DFT results

formula  symmetry  theory  remark  electron effective mass [m_0]
Ca₃Sb₂S₄Te₂  No. 166  HSE06+D3(BJ)  -  0.21
AcLu₃O₆  No. 8  HSE06 hybrid DFT  -  0.53
TiZr₂S₆  No. 12  HSE06+D3(BJ)  doubtful  0.60
InScO₃  No. 161  DFT-LDA  -  0.39
Rb₂AgZrOF₅  No. 107  DFT (PBEsol)  -  0.56
RbLiCaSe2  I-4m2  r2SCAN meta-GGA  -  0.31
Ba₅OSe₄  No. 71  SCAN+rVV10  -  0.56
Pb₂CdS₂Se  No. 156  DFT (PBEsol)  doubtful  0.15
Sn3GeRuP4  P1  LAK  -  0.27
ordered Mg₀.₅Zn₀.₅InF₃  No. 225  vdW-DF3-opt1  -  0.43
ordered Li₀.₅K₀.₅AlS₂  No. 82  r2SCAN meta-GGA  -  0.37
NaGaP₂Se₃S₃  No. 1  rev-vdW-DF2  -  0.35
SrMg₂SbBi  No. 156  r2SCAN meta-GGA  -  0.31
BaAgBiS₃  No. 11  SCAN+rVV10  -  0.39
ordered VMo₀.₅W₀.₅O₅  No. 81  BEEF-vdW  not the ground state; doubtful: it relaxed to a cell whose proportions differ from the given one's by over 8%  1.24
ordered GaSe₀.₇₅S₀.₂₅  No. 186  revTPSS  doubtful  0.16